Task: estimate the RPBE result for orthorhombic CoB [Pnma] (remark: doubtful).
Answer: density of states N(E) averaged over approximately EF ± 0.2 eV 0.201 states/eV per atom

Q: What does DFT-PBEsol give for orthorhombic Ti3MoN4 [Cmmm]?
A: The density of states N(E) averaged over approximately EF ± 0.2 eV is 0.422 states/eV per atom.

Measurements on CoFe (Pm-3m) find an ordered moment of 3.05 μB (ordered CsCl type, for Fe, approximate).
Q: What does DFT-PBEsol give for α′-CoFe?
A: The density of states N(E) averaged over approximately EF ± 0.2 eV is 0.752 states/eV per atom, the spin polarization P close to the Fermi level is -64.63 % and the max. atomic spin moment ms is 2.684 Bohr magnetons.

Task: estimate the DFT-PBE result for HfTiB2 [Pmc21].
Answer: density of states N(E) averaged over approximately EF ± 0.2 eV 0.498 states/eV per atom

Q: What does DFT-PBEsol give for hexagonal PtSi [P6_3/mmc]?
A: The density of states N(E) averaged over approximately EF ± 0.2 eV is 0.369 states/eV per atom and the mean Fermi velocity ⟨vF⟩ is 8.590 10⁵ m/s.

Q: What does DFT-PBE give for rhombohedral ZnBiF6 [R-3] (-1.2% uniaxial strain along [0001])?
A: The density of states N(E) averaged over approximately EF ± 0.2 eV is 0.265 states/eV per atom, the strain energy per atom is 0.228 meV/atom and the uniaxial stress (tension positive) is -0.386 GPa.

Q: What does LAK give for tetragonal Sr2TiZrSe6 [P4/mmm]?
A: The density of states N(E) averaged over approximately EF ± 0.2 eV is 0.156 states/eV per atom.

Task: estimate the LAK result for MoAg [Cmmm] (-2.4% biaxial strain in the (010) plane).
Answer: density of states N(E) averaged over approximately EF ± 0.2 eV 0.734 states/eV per atom and mean Fermi velocity ⟨vF⟩ 5.578 10⁵ m/s

Task: estimate the GFN1-xTB (tight binding) result for trigonal GeSi3C3Sn [P3m1].
Answer: density of states N(E) averaged over approximately EF ± 0.2 eV 0.344 states/eV per atom, c11 270.7 GPa, c12 120.3 GPa, c13 28.87 GPa, c33 96.56 GPa and c44 -81.99 GPa

When Mn (α (A12), I-43m) is measured, the ordered moment is 0.5 μB (for Mn, 24g2 site).
Task: estimate the LDA (VWN) result for cubic Mn [Im-3m].
Answer: density of states N(E) averaged over approximately EF ± 0.2 eV 2.077 states/eV per atom, mean Fermi velocity ⟨vF⟩ 3.071 10⁵ m/s, spin polarization P close to the Fermi level 21.69 % and max. atomic spin moment ms 0.400 Bohr magnetons

Q: What does WC give for cubic GaTe [Pm-3m] (remark: doubtful)?
A: The density of states N(E) averaged over approximately EF ± 0.2 eV is 0.605 states/eV per atom.

Task: estimate the DFT (r2SCAN) result for tetragonal VMoC2 [P4/mmm].
Answer: density of states N(E) averaged over approximately EF ± 0.2 eV 0.539 states/eV per atom and mean Fermi velocity ⟨vF⟩ 5.671 10⁵ m/s